Computed values

At the rSCAN level, GaScAl2O6 (Pmma) (Pmma order with 33% unlike pairs) (remark: doubtful: it includes the strain energy of another functional's geometry) shows an energy relative to the ordered Imm2 structure of -2.227 meV atom⁻¹. At the MS2 level, triclinic ordered Ta₀.₅Nb₀.₅Sb (P1) (ordered, space group P1, 69% unlike pairs) (remark: doubtful: it includes the strain energy of another functional's geometry) shows an energy relative to the ordered Imm2 structure of -0.175 meV atom⁻¹. At the DFT-PBEsol level, monoclinic In₂GaN₃ (Cc) shows an energy relative to the ordered Imm2 structure of -5.517 meV atom⁻¹. At the DFT-PBE level, orthorhombic LaLuAl₂O₆ (Pmma) (ordered, space group Pmma, 33% unlike pairs) shows an energy relative to the ordered Imm2 structure of 6.824 meV atom⁻¹. At the DFT (LDA) level, orthorhombic MgZnHgTe₃ (C222₁) (remark: doubtful: it includes the strain energy of another functional's geometry) shows an energy relative to the ordered Imm2 structure of -0.561 meV atom⁻¹. At the optB86b-vdW level, monoclinic HfZrTiN₃ (C2/c) (remark: doubtful: it includes the strain energy of another functional's geometry) shows an energy relative to the ordered Imm2 structure of -0.519 meV atom⁻¹. At the DFT-PBE level, triclinic PbCd₂S₃ (P1) (remark: doubtful: the cells may differ in a second way, such as a distortion that only some of them made, so their differences needn't come from the stated change) shows an energy relative to the ordered Imm2 structure of 10.15 meV atom⁻¹. According to SevenNet-0+D3(BJ) (machine-learned potential), orthorhombic NaLaZr₂O₆ (Pmma) (ordered, space group Pmma, 33% unlike pairs) has an energy relative to the ordered Imm2 structure of -21.54 meV atom⁻¹. At the MACE-MPA-0 (machine-learned potential) level, monoclinic GaAl₂Sb₃ (Cm) (ordered, space group Cm) shows an energy relative to the ordered Imm2 structure of 0.186 meV atom⁻¹. According to DFT-PBE, monoclinic MgZn₂S₃ (Cm) (ordered, space group Cm) (remark: doubtful: it includes the strain energy of another functional's geometry) has an energy relative to the ordered Imm2 structure of 3.248 meV atom⁻¹. At the DFT-PBEsol level, Sn2SiGeO8 (Immm) shows an energy relative to the ordered Imm2 structure of 1.949 meV atom⁻¹. According to PET-OMat-S (machine-learned potential), monoclinic Al₂GaP₃ (Cc) has an energy relative to the ordered Imm2 structure of -0.008 meV atom⁻¹. According to PBE0, InGaAlP3 (C222) (remark: doubtful: it includes the strain energy of another functional's geometry) has an energy relative to the ordered Imm2 structure of 0.537 meV atom⁻¹. According to DFT-PBEsol, Ga2AlP3 (Cc) has an energy relative to the ordered Imm2 structure of -0.040 meV atom⁻¹. At the revTPSS level, orthorhombic CaAl₂HfO₆ (Pmma) (ordered, space group Pmma, 67% unlike pairs) (remark: doubtful: it includes the strain energy of another functional's geometry) shows an energy relative to the ordered Imm2 structure of 10.98 meV atom⁻¹. According to SCAN, monoclinic Al₃PAs₂ (Cm) (remark: doubtful: it includes the strain energy of another functional's geometry) has an energy relative to the ordered Imm2 structure of 2.112 meV atom⁻¹. At the DFT (LDA) level, orthorhombic ordered Ba₀.₅Sr₀.₅PbO₃ (Pmma) (ordered, space group Pmma, 33% unlike pairs) shows an energy relative to the ordered Imm2 structure of 3.463 meV atom⁻¹. At the SevenNet-l3i5 (machine-learned potential) level, monoclinic In₃AsSb₂ (Cc) (ordered, space group P1, 56% unlike pairs) shows an energy relative to the ordered Imm2 structure of -0.696 meV atom⁻¹. According to DFT (LDA), HfZr2CN2 (C2) (C2 order with 50% unlike pairs) (remark: doubtful: it includes the strain energy of another functional's geometry) has an energy relative to the ordered Imm2 structure of -2.644 meV atom⁻¹. At the DFT (LDA) level, monoclinic HfTaMoC₃ (C2/c) (remark: doubtful: it includes the strain energy of another functional's geometry) shows an energy relative to the ordered Imm2 structure of 0.555 meV atom⁻¹. According to r2SCAN+rVV10, orthorhombic Fe₃CoB₄ (C222₁) (remark: doubtful: it includes the strain energy of another functional's geometry) has an energy relative to the ordered Imm2 structure of 13.34 meV atom⁻¹. At the revPBE level, orthorhombic BaPbTiSnO₆ (Ama2) (remark: doubtful: it includes the strain energy of another functional's geometry) shows an energy relative to the ordered Imm2 structure of -0.339 meV atom⁻¹. At the WC level, Sc3InAlN5 (C2/c) (remark: doubtful: it includes the strain energy of another functional's geometry) shows an energy relative to the ordered Imm2 structure of -15.09 meV atom⁻¹.